formula  case  theory  substitution energy [eV]
pyrite-type PtSb2  In_Sb center, substituted fraction x = 1/16  PET-OMat-S (machine-learned potential)  0.57